a-InGaZnO$_4$, In atom (bonded to 6 O; 3.78 Å from the defect) at an O vacancy (charge 0; the missing O was bonded to 1 In, 1 Ga and 2 Zn; nearest metals Zn at 1.5 Å, Ga at 2.0 Å, Zn at 2.3 Å, In at 2.9 Å and Ga at 3.3 Å) | DFT-r2SCAN (remark: not checked against measurements; a learned potential made the glass; with the core hole its sign may differ) | initial-state In 1s binding-energy shift (relative to its element's mean in the defect-free film): -0.45 eV | initial-state In 1s binding-energy shift (relative to the same atom without the defect): 0.02 eV
a-In$_2$O$_3$, In atom (bonded to 6 O; to 5 O without the defect; 2.49 Å from the defect) at interstitial H (charge -1; as a hydroxyl; nearest metals In at 2.2 Å, In at 2.4 Å, In at 2.5 Å, In at 3.0 Å and In at 3.4 Å) | DFT-r2SCAN (remark: not checked against measurements; a learned potential made the glass; it may ionize in a larger cell; metals trap two of the electrons, and in HSE06 such forms are almost never as stable as charge +1; without the cell's charged background, about 0.2 eV higher per unit of positive charge; with the core hole its sign may differ) | initial-state In 1s binding-energy shift (relative to its element's mean in the defect-free film): -0.28 eV | initial-state In 1s binding-energy shift (relative to the same atom without the defect): -0.27 eV